Calculated properties

1. single interstitial Ir atom in a-Y$_2$O$_3$, charge q = -1, E$_F$ − E$_{VBM}$ = E$_g$/2, mean of the per-cell minimum-energy sites: HSE06 on r2SCAN geometries (remark: not checked against measurements; a learned potential made the glass) solution energy relative to an isolated Ir atom -3.13 eV
2. 4H-SiC (P6$_3$mc, #186), defect pair of C-site Cl and Si-site vanadium, on the quasi-cubic site of C and the quasi-cubic site of Si, net spin 3 μB at charge +1 and 2 μB at charge 0: HSE06 (remark: the spin is unsure; depends on the cell's size; such values missed their lab check) structural relaxation energy of the q = +1 state from the atomic positions of the q = 0 state 0.46 eV, Huang–Rhys factor on the q = +1 potential energy surface, starting from the q = 0 structure 8.3, 1D effective phonon energy ħΩ, charge +1, +1/0 CCD 49 meV, structural relaxation energy of the q = 0 state from the atomic positions of the q = +1 state 0.28 eV, Huang–Rhys factor on the q = 0 potential energy surface, starting from the q = +1 structure 4.7, 1D effective phonon energy ħΩ, charge 0, +1/0 CCD 47 meV
3. CH$_3$CH$_2$OH* → CH$_3$CH$_2$O* + H* on acac-precovered Ir(111) (3.1 acac/nm²), 1.61 nm² cell, acac: acetylacetonate: harmonic transition-state theory on rev-vdW-DF2 (remark: this method missed its lab check on clean surfaces' barriers; the layer has a lower arrangement that the search missed; the layer rearranges into a lower form than its reference; the search may have missed a lower arrangement of the layer) decadic logarithm of the forward rate coefficient in s⁻¹ at 200 °C 7.7, decadic logarithm of the forward rate coefficient in s⁻¹ at 300 °C 8.6, decadic logarithm of the forward rate coefficient in s⁻¹ at 400 °C 9.3
4. amorphous multicomponent oxide with In, Ga and Zn cations in a mole ratio of 2:1:3, 24 In atoms, sample 5, generated by quenching, no defect introduced: r2SCAN with semicore states (remark: such values missed their lab check, which had only other elements; a learned potential made the glass) mean absolute ¹¹⁵In quadrupolar coupling constant C_Q over all sites 206 MHz, mean absolute ¹¹⁵In C_Q of the 10 InO5 sites 232 MHz, mean absolute ¹¹⁵In C_Q of the 12 InO6 sites 175 MHz
5. V_O with added H near the a-Al$_2$O$_3$/a-SiO$_2$ interface, at a depth of 2.1 Å in amorphous Al$_2$O$_3$ from interface 1: r2SCAN (remark: one site in one model; not checked against measurements) hydrogen binding energy (positive when bound, relative to the free atom) for a charge-conserving reaction at q = +1 3.90 eV, hydrogen binding energy (positive when bound, relative to the free atom) for a charge-conserving reaction at q = 0 2.35 eV
6. F-modified Mo(110) (1.2 F nm⁻² added to the bare surface), recoil ejection of F from the surface, momentum imparted along the outward normal to the topmost atom, F, held to the surface by 3 F-Mo bonds, 0.84 nm² surface cell at 0 K: r2SCAN molecular dynamics (remark: not checked against measurements; the fragment may still share charge with the slab where its flight was stopped) residual outward E$_k$ of escaped F (est., E$_{recoil}$ = 5.442 eV) 0.14 eV
7. O vacancy with 2 N in place of 2 O beside it near the interface of SiO2 on the polar faces of GaN, 0.7 Å into amorphous SiO$_2$ from interface 1 (Ga face, (0001), of GaN): TASK (remark: one site in one model; involves a charge at which two N have bonded as N2 or its anion; the defect moves or rebonds away from this site; includes a wider rearrangement of the stack; its depth differs with its charge; the same calculation in HSE06 missed its lab check) trap energy E$_T$ − E$_V$ for the +3/+1 transition, with respect to the GaN valence band 0.47 eV
8. m-ZrO$_2$, defect pair of Zr-site Ca and Zr-site Si, charge -1, spin 1/2, about C1 symmetry, nucleus: O with 3 Zr at 2.03 to 2.14 Å, 2.73 Å from the atom with the most spin: HSE06 (remark: this charge is never the stable one) smallest-magnitude principal value of the ¹⁷O hyperfine tensor -1.24 MHz, oxygen-17 hyperfine interaction tensor eigenvalue with the middle absolute value -1.32 MHz, largest-magnitude principal value of the ¹⁷O hyperfine tensor -15.5 MHz, A$_{iso}$^core(¹⁷O) 3.82 MHz
9. wurtzite GaN (P63mc), Fe on Ga's site next to Li on Ga's site, charge -2, Cs symmetry, local vibrational mode: the 5th highest of 9, mainly a stretch of N-Li, in a phonon gap: r2SCAN (remark: its lab check passed, but had no case like this) change in harmonic vibrational frequency upon ¹⁵N labeling of one ¹⁴N located 2.03 Å from the Li of the defect -7.6 1/cm
10. gas-phase dissociative ionization e⁻ + VH(NHMe)3 → V(NHMe)3 + H⁺ + 2 e⁻: ωB97M-V//ωB97X-D3(BJ) (remark: not checked against measurements; unsure, as CCSD(T) disagrees) thermodynamic threshold energy at 0 K 15.82 eV
11. gas-phase reaction Pt(PF3)4 → Pt(PF3)3 + PF3: a collision-limit estimate on r2SCAN-D4//PBE0-D3(BJ) (remark: not checked against measurements) upper bound on log10(k∞/s⁻¹) at 200 °C 6.4, upper bound on log10(k∞/s⁻¹) at 300 °C 8.9, upper bound on log10(k∞/s⁻¹) at 400 °C 10.6
12. (100) surface of AgCl, reaction Ag* + TMEDA(g) → Ag(TMEDA)* (TMEDA = tetramethylethylenediamine) at a top Ag atom (originally bonded to 4 Cl), periodic surface cell, 1.81 nm² in area: RPBE//r2SCAN+rVV10 (remark: not checked against measurements; the whole slab distorted, so it may not be the real surface) energy change on ligand uptake 0.37 eV
13. Ta$_2$Si (I4/mcm, #140), isolated [110] wire in vacuum, 0.65 nm in diameter,, 18 atoms/cell, cell formula Ta$_{12}$Si$_6$: RPBE on rescaled r2SCAN geometries (remark: not checked against measurements) E − E$_{bulk}$ per atom at 0 K 1.622 eV/atom, (E − E$_{bulk}$)/A at 0 K (A the nominal surface area) 2.58 J/m2
14. pristine p(2×2)-reconstructed Ge(100) with buckled dimers, S atom (in F2S; bonded to 2 F, and to Ge of the surface) of reacted SF4 (split into F2S (on Ge) and 2 × F (on Ge)), adsorption density 0.78 nm⁻²: HSE06 ΔSCF on r2SCAN+rVV10 geometries (remark: its lab check passed, but had no case like this; other products may be lower; less sure, as electrons probably drifted into a level that the hole pulls down) E$_B$(S 2p3/2) (adsorbate-free surface E$_{vac}$ = 0, calibrated to one experimental line) 170.88 eV
15. interstitial oxygen near the interface between amorphous HfO$_2$ and monolayer WS$_2$, 0.1 Å into the monolayer WS2 from interface 1, bonded to 1 S at charge 0, bonded to 1 H + 1 Hf at charge -2, Fermi level at the VBM of monolayer WS2, against O2 molecules: HSE06+D3(BJ) (remark: one site in one model; its depth differs with its charge; not checked against measurements) formation energy of the -1 charge state 1.33 eV
16. hydroxylated α-cristobalite SiO$_2$(101) (single silanols, 4.9 OH/nm²), band of the O-H stretch of OH bonded to Ga (2 modes per cell) at the reacting site before the step Ga-O-H* + HfCl4 → Ga-O-HfCl3* + HCl (earlier: GaMe3 binds at O-H and loses Me as CH4, then H2O replaces the grafted group's Me with OH, releasing CH4 (twice)), computational cell 1.6 nm² in area: PBEsol (remark: another conformer than in r2SCAN+rVV10) mean length of the bonds involved in the stretch 0.971 Å